We ran RPBE//rev-vdW-DF2 on adsorbed CH2C(C)C(C)CHO on Ru(0001) (remark: the same calculation in rev-vdW-DF2 missed its lab check) and found that its formation energy relative to CH4(g), H2O(g) and H2(g) is 8.76 eV.
When Cp adsorbed on Mo(110) is calculated with optB88-vdW//rev-vdW-DF2 (remark: the same calculation in rev-vdW-DF2 missed its lab check), the formation energy relative to CH4(g) and H2(g) is 3.63 eV.
We ran r2SCAN meta-GGA on interstitial O in amorphous InGaZnO4 of low density (5.53 g/cm³) (at a site where it rests at charge 0 as a peroxide ion, with O bonded to Ga at 1.99 Å, Zn at 2.10 Å, Zn at 2.43 Å, and O bonded to Zn at 1.98 Å, Zn at 2.01 Å, Fermi level at the conduction band minimum, against ½O2) (remark: a learned potential made the glass; not checked against measurements, and a related check on crystals missed; one site in one model) and found that its E_form, charge state 0 is 0.17 eV and its E_form, charge state -2 is -1.45 eV.